Relaxed structures from a DFT study of these cases:
- an O vacancy with 2 N in place of 2 O beside it near the interface of Al2O3 on GaN(0001)
- an O vacancy near the interface of Al2O3 on GaN(0001)

They can include metastable forms and reference structures, such as a clean host or a free molecule. Learned potentials proposed many of the starting structures, and made any amorphous part.

A periodic cell (Al52Ga75H4N77O76), relaxed in HSE06:
284
Lattice="11.4785 0 0 -0.4415 11.47 0 -0.3313 -0.3754 23.6772" pbc="T T T"
N 0.794 10.099 0.025
N 8.731 2.46 0.14
N 2.526 4.022 0.072
N 10.951 4.794 0.083
N 7.845 5.487 0.06
N 6.521 0.171 0.244
N 0.329 1.698 0.196
N 4.739 6.278 0.175
N 6.945 8.547 0.167
N 3.88 9.358 0.15
N 9.148 10.9 0.238
N 1.67 7.071 0.253
N 10.031 7.82 0.317
Ga 5.14 1.479 0.667
Ga 2.149 2.208 0.69
Ga 7.343 3.727 0.698
Ga 2.53 10.63 0.729
Ga 8.296 0.718 0.843
Ga 10.473 3.023 0.762
Ga 4.305 4.472 0.751
Ga 1.21 5.246 0.785
Ga 9.575 5.99 0.799
Ga 6.547 6.747 0.786
Ga 3.464 7.577 0.819
Ga 0.33 8.37 0.827
Ga 5.643 9.825 0.815
Ga 10.951 11.34 0.779
Ga 8.679 9.103 0.87
N 5.175 1.435 2.667
N 2.108 2.201 2.67
N 10.495 2.973 2.721
N 7.387 3.724 2.696
N 4.303 4.488 2.718
N 1.218 5.26 2.738
N 6.524 6.781 2.744
N 2.537 10.616 2.702
N 10.943 11.371 2.733
N 8.279 0.683 2.778
N 9.603 6.006 2.756
N 3.43 7.56 2.758
N 0.344 8.329 2.768
N 8.71 9.091 2.802
N 5.633 9.845 2.757
Ga 3.424 0.929 3.337
Ga 0.346 1.694 3.346
Ga 5.63 3.207 3.338
Ga 6.499 0.173 3.364
Ga 8.721 2.474 3.369
Ga 2.542 3.975 3.354
Ga 10.934 4.747 3.386
Ga 7.834 5.494 3.371
Ga 4.756 6.269 3.363
Ga 1.663 7.04 3.387
Ga 10.045 7.799 3.381
Ga 6.946 8.566 3.407
Ga 3.861 9.353 3.377
Ga 0.789 10.111 3.392
Ga 9.171 10.878 3.397
N 6.51 0.155 5.322
N 3.421 0.917 5.304
N 0.342 1.683 5.311
N 8.733 2.452 5.334
N 5.639 3.207 5.307
N 2.541 3.973 5.32
N 10.934 4.74 5.342
N 7.842 5.507 5.328
N 4.757 6.278 5.32
N 1.659 7.031 5.339
N 10.048 7.796 5.342
N 3.866 9.341 5.332
N 0.782 10.096 5.341
N 6.954 8.575 5.357
N 9.174 10.864 5.35
Ga 5.186 1.424 5.947
Ga 4.316 4.489 5.932
Ga 8.275 0.661 5.965
Ga 2.103 2.186 5.959
Ga 10.503 2.953 5.971
Ga 7.405 3.726 5.957
Ga 1.218 5.247 5.976
Ga 9.605 6.012 5.977
Ga 6.525 6.784 5.969
Ga 3.428 7.551 5.954
Ga 0.334 8.31 5.973
Ga 8.73 9.076 5.985
Ga 5.628 9.85 5.988
Ga 2.544 10.609 5.976
Ga 10.941 11.372 5.977
N -0.087 -0.115 7.932
N 8.272 0.641 7.926
N 5.182 1.414 7.9
N 2.104 2.177 7.924
N 10.515 2.942 7.936
N 7.42 3.727 7.915
N 4.329 4.498 7.886
N 1.214 5.238 7.945
N 9.603 6.003 7.939
N 6.537 6.797 7.923
N 3.424 7.546 7.903
N 0.336 8.299 7.926
N 8.739 9.07 7.944
N 2.541 10.596 7.931
N 5.623 9.846 7.954
Ga 8.738 2.422 8.527
Ga 5.645 3.196 8.487
Ga 2.575 3.965 8.513
Ga 4.768 6.296 8.522
Ga 6.501 0.165 8.6
Ga 3.428 0.902 8.566
Ga 0.344 1.651 8.59
Ga 10.912 4.735 8.59
Ga 7.836 5.518 8.588
Ga 1.668 7.038 8.552
Ga 10.058 7.78 8.583
Ga 6.967 8.583 8.58
Ga 3.853 9.316 8.585
Ga 0.785 10.07 8.588
Ga 9.184 10.86 8.576
N 5.661 3.187 10.419
N 3.407 0.893 10.531
N 8.748 2.404 10.459
N 2.629 3.959 10.471
N 4.784 6.316 10.461
N 1.665 7.012 10.507
N 10.059 7.761 10.536
N 6.974 8.617 10.541
N 3.829 9.288 10.539
N 0.802 10.021 10.548
N 9.21 10.868 10.522
N 6.458 0.195 10.582
N 0.346 1.62 10.574
N 10.9 4.732 10.587
N 7.809 5.518 10.572
Ga 7.423 3.679 11.023
Ga 4.423 4.517 11.001
Ga 1.259 5.21 11.013
Ga 2.117 2.194 11.11
Ga 10.476 2.899 11.114
Ga 8.769 9.101 11.119
Ga 5.594 9.857 11.15
Ga 8.28 0.639 11.211
Ga 5.118 1.498 11.183
Ga 6.5 6.835 11.211
Ga 3.424 7.488 11.204
Ga 0.335 8.244 11.2
Ga 2.539 10.575 11.201
Ga 9.553 6.034 11.284
Ga -0.509 11.271 11.253
H 8.328 0.522 12.751
O 7.443 3.213 12.835
O 5.2 4.724 12.754
O 1.892 2.451 12.945
O 1.438 5.136 12.86
O 4.69 2.062 13.014
O 10.463 2.962 13.019
O 9.04 9.014 12.956
O 5.177 9.831 12.957
O 9.096 6.25 13.12
N 3.43 7.154 13.123
O 6.461 7.368 13.052
O 0.356 7.946 13.112
O -0.223 10.762 13.06
O 2.581 10.854 13.078
Al 1.622 6.764 13.638
Al 5.833 3.28 13.668
Al 0.659 3.629 13.672
Al 8.136 7.736 13.782
Al 8.863 3.089 13.91
Al 4.315 5.657 13.923
Al 4.929 8.235 13.898
Al 10.607 9.264 14.029
Al 4.144 10.905 14.032
Al 1.166 11.192 14.236
Al 3.083 2.43 14.287
O -0.279 4.787 14.587
O 8.757 1.542 14.806
Al 9.809 5.822 14.804
O 4.101 3.952 14.851
O 5.675 0.486 14.965
O 8.679 4.448 15.023
O 3.244 0.801 15.119
O 0.567 0.883 15.133
O 9.618 7.703 15.072
O 4.199 9.442 15.102
O 7.14 8.51 15.221
O 0.825 9.709 15.199
O 9.565 10.4 15.162
Al 10.283 0.66 15.307
O 6.607 3.083 15.279
O 1.586 3.224 15.263
O 1.742 6.22 15.379
N 4.837 6.677 15.359
Al 7.123 1.255 15.589
Al 8.193 9.731 16.046
Al 0.519 4.97 16.154
Al 3.188 6.63 16.308
Al 6.353 7.259 16.28
Al 7.499 4.417 16.399
Al 4.615 0.915 16.464
O 7.35 11.178 16.523
Al 0.827 2.114 16.58
O 10.543 5.945 16.565
O 10.496 1.699 16.718
Al 4.4 4.048 16.664
O 7.725 6.245 16.691
Al 1.147 9.16 16.821
Al 4.14 9.265 16.822
O 2.692 8.209 16.923
Al 9.724 7.457 16.986
O 6.23 1.486 17.195
O 3.893 2.445 17.177
O 5.936 4.495 17.428
O 3.25 5.248 17.419
O -0.323 8.508 17.409
O 0.43 3.743 17.453
O 5.423 8.2 17.508
O 8.772 8.961 17.495
O 4.042 10.878 17.5
O 8.688 3.895 17.706
Al 9.622 2.454 17.992
Al 7.2 0.386 18.056
O 1.666 1.449 18.059
O 1.629 9.931 18.416
O 8.594 1.176 18.701
Al 10.171 9.381 18.74
Al 9.01 5.277 18.823
O 9.631 6.961 18.829
Al 3.32 2.343 18.884
O -0.657 11.084 18.905
Al 1.522 0.017 19.116
Al 5.852 4.631 19.247
Al 5.079 7.738 19.217
Al 0.397 3.537 19.316
Al 2.903 5.381 19.346
O 1.579 6.668 19.321
O 5.959 10.839 19.261
O 10.687 2.215 19.398
O 2.219 3.702 19.395
O 4.642 6.049 19.42
O 3.727 8.871 19.433
Al 4.107 10.721 19.413
O 10.676 4.885 19.548
O 3.409 0.66 19.626
Al 1.836 8.488 19.566
Al 9.948 0.535 19.694
O 4.823 3.238 19.677
Al -0.278 6.687 19.748
O 7.501 5.103 19.777
O 8.802 10.215 19.77
O 6.559 8.155 19.986
O -0.036 8.561 19.952
Al 7.151 9.761 19.954
O 1.487 -0.257 21.038
O 0.566 3.62 21.296
O 3.002 5.219 21.293
O 3.927 10.64 21.327
O 9.412 0.723 21.434
O 6.745 2.095 21.371
O 1.958 8.661 21.388
O 10.769 6.357 21.518
Al 3.108 0.49 21.642
O 3.415 2.309 21.599
Al 5.234 2.925 21.572
O 8.957 3.86 21.604
O 5.761 4.773 21.552
Al 7.574 5.11 21.708
O 8.007 6.913 21.747
O 4.807 7.66 21.689
Al 0.405 9.591 21.722
O 7.182 9.81 21.724
Al 2.249 3.675 21.842
Al 10.621 4.531 21.829
Al 8.357 2.152 21.938
Al 6.631 8.092 21.925
O 10.053 9.232 21.856
Al 4.452 5.912 21.996
Al 3.594 9.004 21.965
Al 8.79 10.49 22.054
Al 9.621 7.519 22.174
H 6.24 -0.244 22.904
H -0.036 1.31 22.855
H 1.334 6.719 22.912
N 3.066 0.514 23.634
N 5.256 2.863 23.672

A periodic cell (Al52Ga75H4N77O76, charge -1, net moment 1 μB), relaxed in HSE06:
284
Lattice="11.4785 0 0 -0.4415 11.47 0 -0.3313 -0.3754 23.6772" pbc="T T T"
N 7.864 5.506 0.044
N 8.743 2.467 0.126
N 2.534 4.022 0.066
N 10.959 4.795 0.102
N 0.804 10.102 0.051
N 6.539 0.183 0.241
N 0.34 1.7 0.198
N 4.753 6.277 0.169
N 6.967 8.569 0.159
N 3.906 9.375 0.172
N 1.684 7.076 0.256
N 10.046 7.847 0.307
N 9.158 10.911 0.29
Ga 5.16 1.497 0.674
Ga 2.162 2.214 0.693
Ga 7.354 3.75 0.677
Ga 4.314 4.48 0.744
Ga 2.553 10.639 0.74
Ga 10.48 3.025 0.766
Ga 1.226 5.251 0.786
Ga 9.582 6.01 0.791
Ga 6.558 6.76 0.768
Ga 3.483 7.585 0.81
Ga 0.345 8.37 0.837
Ga 5.663 9.837 0.823
Ga 10.971 11.349 0.803
Ga 8.298 0.741 0.858
Ga 8.686 9.102 0.886
N 5.179 1.446 2.669
N 2.107 2.208 2.67
N 10.495 2.977 2.72
N 7.388 3.733 2.679
N 4.301 4.495 2.712
N 1.221 5.266 2.735
N 9.605 6.018 2.747
N 6.524 6.792 2.73
N 2.537 10.626 2.708
N 10.947 11.379 2.745
N 8.279 0.695 2.784
N 3.431 7.568 2.751
N 0.347 8.336 2.772
N 8.713 9.098 2.81
N 5.639 9.858 2.762
Ga 3.425 0.94 3.341
Ga 5.631 3.219 3.335
Ga 6.498 0.186 3.371
Ga 0.348 1.702 3.355
Ga 8.718 2.488 3.37
Ga 2.542 3.981 3.356
Ga 10.934 4.754 3.38
Ga 7.831 5.503 3.357
Ga 4.755 6.277 3.355
Ga 1.666 7.046 3.387
Ga 10.048 7.807 3.384
Ga 6.946 8.571 3.406
Ga 3.861 9.36 3.373
Ga 0.791 10.117 3.402
Ga 9.171 10.888 3.403
N 6.5 0.17 5.321
N 3.409 0.928 5.303
N 0.334 1.685 5.311
N 8.72 2.461 5.326
N 5.627 3.216 5.299
N 2.527 3.976 5.316
N 10.922 4.743 5.333
N 7.825 5.511 5.31
N 4.742 6.284 5.309
N 1.647 7.037 5.335
N 10.041 7.804 5.334
N 6.945 8.579 5.35
N 3.85 9.35 5.324
N 0.769 10.101 5.345
N 9.167 10.875 5.35
Ga 4.301 4.496 5.93
Ga 11.373 -0.091 5.993
Ga 8.268 0.672 5.968
Ga 5.17 1.436 5.953
Ga 2.089 2.192 5.971
Ga 10.491 2.952 5.967
Ga 7.39 3.732 5.956
Ga 1.206 5.252 5.976
Ga 9.586 6.019 5.957
Ga 6.509 6.788 5.962
Ga 3.415 7.559 5.951
Ga 0.323 8.315 5.981
Ga 8.722 9.084 5.979
Ga 5.615 9.858 5.972
Ga 2.529 10.62 5.979
N -0.103 -0.11 7.947
N 8.261 0.648 7.92
N 5.154 1.427 7.899
N 2.076 2.182 7.931
N 10.493 2.927 7.918
N 7.394 3.726 7.906
N 4.297 4.502 7.875
N 1.187 5.242 7.939
N 9.566 6.011 7.9
N 6.506 6.799 7.908
N 3.398 7.558 7.894
N 0.312 8.303 7.929
N 8.726 9.076 7.927
N 5.601 9.858 7.918
N 2.509 10.609 7.927
Ga 8.718 2.43 8.537
Ga 5.614 3.212 8.502
Ga 2.548 3.966 8.527
Ga 10.861 4.73 8.544
Ga 4.732 6.297 8.516
Ga 6.944 8.597 8.545
Ga 6.483 0.173 8.576
Ga 3.399 0.91 8.587
Ga 0.324 1.654 8.624
Ga 7.81 5.518 8.575
Ga 1.646 7.044 8.558
Ga 10.029 7.773 8.581
Ga 3.832 9.336 8.563
Ga 0.762 10.069 8.613
Ga 9.166 10.86 8.584
N 5.614 3.213 10.425
N 4.731 6.315 10.448
N 6.454 0.203 10.528
N 3.371 0.903 10.543
N 8.724 2.418 10.469
N 2.579 3.966 10.481
N 10.805 4.716 10.486
N 7.768 5.517 10.542
N 1.636 7.009 10.515
N 10.014 7.735 10.524
N 6.944 8.636 10.479
N 3.807 9.342 10.499
N 9.184 10.856 10.528
N 0.321 1.617 10.618
N 0.766 10.005 10.573
Ga 1.166 5.196 10.937
Ga 7.38 3.687 11.037
Ga 10.457 2.919 11.141
Ga 4.362 4.531 11.053
Ga 6.458 6.85 11.127
Ga 8.73 9.082 11.114
Ga 5.577 9.876 11.12
Ga 8.254 0.644 11.182
Ga 5.119 1.486 11.165
Ga 2.096 2.208 11.18
Ga 3.406 7.551 11.209
Ga 0.288 8.214 11.226
Ga 2.502 10.585 11.223
Ga 9.506 6.002 11.283
Ga -0.546 11.249 11.296
H 8.304 0.582 12.722
O 0.815 4.997 12.697
O 7.379 3.26 12.849
O 4.96 4.697 12.838
O 6.48 7.379 12.901
O 8.995 8.931 12.942
O 5.217 9.93 12.923
O 4.8 1.872 12.975
O 1.894 2.517 13.004
O 10.424 2.944 13.083
O 8.995 6.114 13.149
O 0.123 7.833 13.088
O -0.313 10.683 13.095
O 2.5 10.828 13.108
Al 5.72 3.228 13.695
Al 8.087 7.628 13.705
Al 0.533 3.615 13.782
Al 0.845 6.366 13.826
Al 8.79 2.879 13.891
Al 5.312 8.405 14.029
Al 4.113 11.003 14
Al 4.132 5.621 14.129
Al 10.525 9.126 14.074
Al 1.068 10.995 14.287
Al 2.916 2.402 14.464
N 2.463 6.136 14.459
O 8.732 1.324 14.776
O -0.253 5.223 14.83
O 4.158 3.733 14.943
Al 9.408 5.734 14.945
O 6.972 8.626 14.912
O 5.67 0.462 15.025
O 4.231 9.528 15.034
O 9.626 7.631 15.106
O 0.53 0.702 15.243
O 3.251 0.779 15.171
O 6.674 2.974 15.226
O 8.957 4.035 15.156
N 4.91 6.854 15.228
O 0.682 9.478 15.185
O 9.465 10.254 15.236
O 1.427 3.096 15.303
Al 10.238 0.501 15.391
Al 7.123 1.174 15.616
O 7.592 5.982 15.731
Al 8 9.634 15.976
Al 2.84 6.663 16.149
Al 6.463 7.301 16.2
Al 7.478 4.245 16.278
Al 4.615 0.898 16.499
Al 0.723 2.056 16.633
Al 0.09 5.266 16.598
O 7.325 11.099 16.603
Al 4.357 4.059 16.717
O 0.916 6.809 16.661
Al 4.152 9.26 16.729
O 10.42 1.598 16.779
Al 0.982 8.717 16.784
O 2.744 8.28 16.889
O 9.894 5.839 16.958
Al 9.603 7.598 17.055
O 7.993 8.297 17.135
O 6.247 1.48 17.224
O 3.891 2.432 17.245
O 5.951 4.541 17.378
O 3.214 5.29 17.361
O 10.766 8.874 17.43
O 0.231 3.737 17.49
O 5.425 8.209 17.454
O 4.065 10.851 17.526
O 8.55 3.859 17.753
Al 9.565 2.481 18.004
Al 7.19 0.369 18.102
O 1.606 1.453 18.116
O 1.541 9.813 18.463
O 8.558 1.196 18.743
Al 9.111 5.361 18.699
Al 3.319 2.343 18.926
O 9.679 7.157 19.008
Al 1.609 -0.027 19.143
Al 5.086 7.727 19.111
Al 10.37 9.422 19.057
Al 5.905 4.655 19.201
O -0.577 11.122 19.245
Al 0.373 3.529 19.347
Al 2.921 5.394 19.274
O 5.975 10.817 19.305
O 10.614 2.26 19.437
O 2.202 3.719 19.37
O 4.658 6.044 19.398
O 1.624 6.676 19.427
O 8.763 10.149 19.411
Al 4.147 10.695 19.408
O 10.717 4.957 19.528
O 3.767 8.86 19.505
O 3.422 0.63 19.613
Al 1.935 8.48 19.633
Al 9.923 0.567 19.695
O 4.849 3.269 19.671
O 7.558 5.195 19.711
Al -0.224 6.7 19.847
Al 7.184 9.681 19.872
O 6.526 8.108 19.984
O 0.078 8.538 20.095
O 1.595 -0.276 21.129
O 0.566 3.629 21.302
O 3.046 5.191 21.29
O 9.366 0.673 21.42
O 6.746 2.099 21.364
O 3.994 10.66 21.355
Al 5.25 2.954 21.54
O 5.811 4.791 21.531
O 2.029 8.654 21.467
O 3.429 2.308 21.569
O 8.97 3.864 21.592
Al 7.612 5.143 21.641
O 10.795 6.35 21.587
O 7.28 9.771 21.648
Al 3.163 0.483 21.676
O 8.034 6.93 21.747
Al 2.264 3.68 21.832
O 4.842 7.657 21.753
O 10.052 9.291 21.801
Al 0.485 9.609 21.772
Al 8.355 2.156 21.921
Al 10.626 4.532 21.87
Al 6.647 8.087 21.901
Al 4.48 5.912 21.979
Al 3.662 9.017 21.979
Al 8.791 10.507 22.144
Al 9.636 7.554 22.159
H 6.242 -0.222 22.899
H -0.014 1.304 22.856
H 1.347 6.73 22.916
N 3.092 0.528 23.657
N 5.267 2.877 23.661

A periodic cell (Al52Ga75H4N77O76, charge -1, net moment 1 μB), relaxed in HSE06:
284
Lattice="11.4785 0 0 -0.4415 11.47 0 -0.3313 -0.3754 23.6772" pbc="T T T"
N 7.863 5.511 0.045
N 0.803 10.104 0.043
N 8.739 2.475 0.132
N 2.529 4.024 0.064
N 10.959 4.799 0.099
N 6.538 0.186 0.245
N 0.339 1.703 0.198
N 4.752 6.281 0.168
N 6.964 8.568 0.166
N 3.904 9.379 0.176
N 1.684 7.078 0.253
N 10.048 7.848 0.294
N 9.161 10.912 0.284
Ga 5.16 1.501 0.677
Ga 2.161 2.217 0.693
Ga 7.351 3.756 0.68
Ga 4.311 4.483 0.742
Ga 2.549 10.643 0.738
Ga 10.479 3.029 0.766
Ga 1.225 5.254 0.785
Ga 9.581 6.014 0.787
Ga 6.556 6.761 0.771
Ga 3.482 7.588 0.81
Ga 0.344 8.373 0.83
Ga 5.663 9.84 0.826
Ga 10.972 11.35 0.8
Ga 8.3 0.743 0.856
Ga 8.688 9.103 0.88
N 5.176 1.447 2.672
N 2.104 2.208 2.67
N 10.492 2.978 2.72
N 7.384 3.734 2.683
N 4.297 4.495 2.712
N 1.217 5.266 2.734
N 9.602 6.019 2.745
N 6.52 6.792 2.733
N 2.533 10.627 2.708
N 10.944 11.379 2.744
N 8.277 0.695 2.783
N 3.428 7.568 2.751
N 0.344 8.336 2.767
N 8.711 9.098 2.806
N 5.636 9.858 2.764
Ga 3.421 0.94 3.342
Ga 5.627 3.22 3.336
Ga 6.495 0.186 3.372
Ga 0.345 1.702 3.354
Ga 8.714 2.488 3.37
Ga 2.538 3.981 3.355
Ga 10.93 4.755 3.379
Ga 7.829 5.503 3.359
Ga 4.751 6.277 3.356
Ga 1.662 7.046 3.385
Ga 10.045 7.807 3.383
Ga 6.944 8.571 3.406
Ga 3.858 9.36 3.373
Ga 0.787 10.116 3.4
Ga 9.168 10.887 3.401
N 6.495 0.168 5.323
N 3.404 0.925 5.304
N 0.328 1.683 5.312
N 8.714 2.458 5.328
N 5.621 3.214 5.301
N 2.521 3.974 5.316
N 10.916 4.741 5.331
N 7.821 5.509 5.312
N 4.737 6.282 5.311
N 1.641 7.034 5.333
N 10.035 7.801 5.334
N 6.939 8.578 5.35
N 3.846 9.347 5.325
N 0.764 10.099 5.343
N 9.159 10.872 5.349
Ga 4.295 4.493 5.93
Ga 11.366 -0.095 5.99
Ga 8.261 0.669 5.971
Ga 5.165 1.433 5.955
Ga 2.083 2.189 5.971
Ga 10.485 2.951 5.968
Ga 7.385 3.73 5.957
Ga 1.199 5.25 5.975
Ga 9.582 6.016 5.959
Ga 6.504 6.786 5.96
Ga 3.408 7.557 5.95
Ga 0.317 8.312 5.979
Ga 8.715 9.081 5.979
Ga 5.609 9.857 5.975
Ga 2.524 10.616 5.979
N 11.365 -0.118 7.942
N 8.249 0.644 7.925
N 5.147 1.421 7.903
N 2.069 2.176 7.931
N 10.485 2.925 7.92
N 7.385 3.722 7.909
N 4.29 4.496 7.877
N 1.179 5.237 7.936
N 9.561 6.003 7.903
N 6.5 6.796 7.907
N 3.39 7.554 7.894
N 0.305 8.296 7.926
N 8.716 9.069 7.927
N 5.592 9.856 7.925
N 2.502 10.603 7.926
Ga 8.71 2.426 8.539
Ga 5.607 3.205 8.504
Ga 2.537 3.963 8.524
Ga 4.726 6.293 8.51
Ga 6.934 8.592 8.549
Ga 6.472 0.169 8.591
Ga 3.393 0.903 8.586
Ga 0.313 1.647 8.616
Ga 10.858 4.726 8.554
Ga 7.802 5.515 8.576
Ga 1.637 7.036 8.558
Ga 10.022 7.767 8.579
Ga 3.823 9.33 8.567
Ga 0.754 10.062 8.608
Ga 9.155 10.853 8.582
N 5.605 3.203 10.43
N 4.724 6.31 10.441
N 3.363 0.891 10.544
N 8.717 2.414 10.471
N 2.567 3.96 10.477
N 10.807 4.712 10.503
N 7.758 5.512 10.542
N 1.626 6.997 10.514
N 10.006 7.728 10.518
N 6.927 8.63 10.484
N 3.796 9.33 10.507
N 9.168 10.847 10.525
N 6.434 0.2 10.553
N 0.306 1.605 10.605
N 0.757 9.995 10.564
Ga 7.373 3.683 11.038
Ga 4.351 4.525 11.038
Ga 1.161 5.189 10.962
Ga 10.453 2.91 11.142
Ga 6.446 6.843 11.134
Ga 8.717 9.07 11.111
Ga 5.562 9.866 11.138
Ga 8.245 0.638 11.186
Ga 5.095 1.488 11.188
Ga 2.081 2.195 11.155
Ga 3.395 7.536 11.201
Ga 0.279 8.206 11.225
Ga 2.488 10.573 11.224
Ga 9.498 5.998 11.286
Ga -0.559 11.237 11.283
H 8.308 0.583 12.725
O 0.874 4.99 12.743
O 7.369 3.248 12.849
O 4.949 4.716 12.821
O 6.459 7.365 12.911
O 8.974 8.894 12.928
O 5.18 9.899 12.943
O 4.721 1.941 12.997
O 1.887 2.48 12.974
O 10.437 2.941 13.082
O 8.993 6.09 13.137
O 0.129 7.818 13.08
O -0.328 10.654 13.07
O 2.481 10.805 13.113
Al 5.72 3.253 13.704
Al 8.075 7.594 13.718
Al 0.565 3.577 13.783
Al 8.794 2.859 13.883
Al 0.848 6.37 13.865
Al 4.074 10.949 14.043
Al 4.09 5.597 14.102
Al 5.325 8.4 14.051
Al 10.499 9.098 14.062
Al 1.028 10.965 14.268
Al 2.979 2.357 14.386
N 2.443 6.168 14.576
O 8.734 1.308 14.772
O 4.164 3.753 14.926
O -0.251 5.274 14.884
Al 9.381 5.721 14.946
O 6.967 8.618 14.924
O 5.682 0.419 15.002
O 8.97 4.005 15.148
O 9.633 7.626 15.08
O 4.202 9.478 15.074
O 0.525 0.689 15.226
O 3.284 0.753 15.161
O 6.666 2.95 15.224
N 4.917 6.823 15.235
O 0.661 9.465 15.184
O 9.446 10.249 15.175
O 1.48 3.056 15.27
Al 10.236 0.481 15.396
Al 7.131 1.135 15.599
O 7.54 5.945 15.588
Al 8.054 9.574 16.004
Al 3.188 6.713 16.117
Al 6.518 7.291 16.21
Al 7.484 4.231 16.253
Al 4.628 0.888 16.489
Al 0.736 2.068 16.606
O 7.358 11.052 16.614
Al 4.362 4.05 16.706
Al -0.011 5.334 16.662
O 10.431 1.604 16.768
Al 0.886 8.793 16.838
Al 4.079 9.252 16.78
O 9.716 5.779 16.938
O 0.363 7.032 16.947
O 2.666 8.21 16.895
Al 9.788 7.591 17.059
O 8.037 8.18 17.103
O 6.258 1.441 17.203
O 3.907 2.426 17.236
O 5.954 4.556 17.358
O 3.255 5.326 17.354
O 5.39 8.181 17.442
O 10.621 9.142 17.412
O 0.249 3.766 17.456
O 4.039 10.853 17.53
O 8.498 3.82 17.761
Al 9.552 2.474 17.99
Al 7.212 0.347 18.092
O 1.601 1.459 18.106
O 1.531 9.827 18.435
O 8.56 1.193 18.744
Al 9.081 5.375 18.666
Al 3.316 2.347 18.911
O 9.72 7.198 18.981
Al 1.594 -0.016 19.145
Al 5.093 7.734 19.119
Al 10.317 9.446 19.095
Al 5.912 4.658 19.181
Al 0.372 3.55 19.315
O 2.207 3.731 19.343
Al 2.939 5.4 19.277
O 5.959 10.837 19.306
O -0.583 11.139 19.326
O 10.61 2.284 19.421
O 4.674 6.05 19.409
O 1.656 6.676 19.44
Al 4.141 10.713 19.412
O 10.716 4.979 19.466
O 3.764 8.875 19.471
O 8.73 10.189 19.471
O 3.415 0.64 19.613
Al 1.937 8.483 19.614
Al 9.92 0.599 19.717
O 4.852 3.278 19.661
O 7.553 5.218 19.703
Al -0.202 6.71 19.799
Al 7.154 9.718 19.914
O 6.525 8.135 19.991
O 0.092 8.554 20.072
O 1.612 -0.274 21.137
O 0.566 3.653 21.28
O 3.057 5.184 21.289
O 9.364 0.698 21.439
O 6.744 2.109 21.366
O 3.996 10.663 21.352
Al 5.248 2.966 21.534
O 5.816 4.795 21.537
O 2.037 8.658 21.454
O 3.431 2.316 21.567
O 8.971 3.877 21.587
Al 7.612 5.152 21.637
O 10.796 6.351 21.554
Al 3.168 0.491 21.678
O 8.032 6.94 21.743
O 4.838 7.664 21.748
O 7.258 9.79 21.682
Al 2.261 3.685 21.831
O 10.051 9.291 21.783
Al 0.491 9.612 21.757
Al 8.35 2.172 21.929
Al 10.628 4.543 21.868
Al 6.644 8.093 21.911
Al 4.484 5.916 21.976
Al 3.659 9.024 21.987
Al 9.643 7.552 22.142
Al 8.793 10.515 22.135
H 6.242 -0.222 22.904
H -0.017 1.306 22.857
H 1.348 6.731 22.912
N 3.094 0.532 23.659
N 5.265 2.881 23.664
